First-principles data

Si2GeC (#115) by PBE → bulk modulus 114 GPa
HfZr4TiN6 (#8) by PET-MAD-S 1.6 (machine-learned potential) → bulk modulus 238 GPa
Cd4Zn2SeSTe4 (C2) by Stillinger-Weber (force field) → bulk modulus 51 GPa
AgAuHgSiTe4 (#82) by LDA → bulk modulus 58 GPa